HSE06 run on monoclinic ZrO2 (P21/c), Sc on Zr's site next to Ta on Zr's site, charge -1, spin 1/2, about C1 symmetry, nucleus: Ta with 7 O at 2.02 to 2.24 Å, part of the defect and with the most spin (remark: transition-metal guests' couplings missed their lab check; much of the isotropic part may be the PAW potential's error; the PAW potential made test molecules' isotropic parts too large; the orbital term is left out, and may be large; the isotropic part lacks core polarization; in a test radical the isotropic part was over 25% off the all-electron value) finished: isotropic hyperfine coupling constant of ¹⁸¹Ta = -437 MHz